Formula; Symmetry; System; Theory; Result
hexagonal La₂O₂S; -; -; rSCAN; computed band gap Eg 3.4 eV
CuNbO₃; R-3c, No. 167; +2% biaxial strain parallel to (0001), zero out-of-plane strain; SevenNet-l3i5+D3(BJ) (machine-learned potential); "E(ε) − E(0) 13.55 meV/atom; mean in-plane stress σ∥ (positive = tensile) 9.131 GPa"